Within AM05, a slab cut parallel to the (110) plane of Ag5Ba3 (about 9 Å thick, with Sr for the outermost Ba) is found to have a work function φ of 1.9 eV.
BaGaP2O8 in P-3 was studied in HSEsol, where its electronic DOS in a window of about ±0.4 eV centered on the Fermi energy equals 0.475 states/eV per atom.
Within WC, a (110)-oriented cubic CuLaRuY surface in F-43m, No. 216 (9.8 Å film) (remark: doubtful) is found to have an electronic DOS in a window of about ±0.2 eV centered on the Fermi energy of 0.708 states/eV per atom.
A slab cut parallel to the (010) plane of Pd2S2Y7 (about 15 Å thick (on the ordered crystal's own axes)) was studied in HSE06, where its theoretical band gap E_g equals 0.0 eV.